Computed values

amorphous InGaZnO4 (cooled at 3 K/ps), Ga atom (neighbours O at 1.86, 1.86, 2.10 and 2.12 Å; H at 1.61 Å; nearest metal Zn at 3.09 Å; 1.5 Å from the defect) at an O vacancy holding one H (charge +1; as H on metal; the missing O was bonded to 1 In and 2 Ga; nearest metals Ga at 1.5 Å, Ga at 2.0 Å, In at 2.5 Å, In at 3.2 Å and Ga at 3.6 Å) / r²SCAN (remark: such values missed their lab check; a learned potential made the glass; includes a lasting rearrangement of the glass) / quadrupole coupling C_Q of ⁷¹Ga 18.8 MHz / field-gradient asymmetry η 0.47